Al4CuRu (#11), (100) facet, 8.2 Å film / PBEsol / E_surf 1.6 J m-2
manganese aluminium boride MAB phase, (100) facet, 8.7 Å film / SevenNet-l3i5 (machine-learned potential) / E_surf 2.7 J m-2
InNi4Sb (#187), (11-20) facet, 4.2 Å film / vdW-DF-cx (remark: doubtful: it includes the strain energy of another functional's geometry) / E_surf 1.4 J m-2
K2ClBr (#166), (11-20) facet, 6.6 Å film / PET-MAD-S 1.6 (machine-learned potential) / E_surf 0.3 J m-2